With HSE06, we obtain for Y2Ni2Te in #187 (remark: doubtful: it includes the strain energy of another functional's geometry) a formation energy per atom of -0.8 eV/atom.

Calculations on BaSrSn in #216 with PBEsol yield a Poisson's ratio from the Hill-averaged bulk and shear moduli of 0.289, a longitudinal acoustic velocity (polycrystalline average) of 3.063 km/s, a S-wave velocity of the polycrystalline material of 1.669 km/s and a θD from the mean sound velocity of 156.3 K.